TiV3C2P2 in P3m1 was studied in r²SCAN+D3(BJ), where its electronic density of states near the Fermi level (within about 0.4 eV) equals 0.369 states/eV per atom.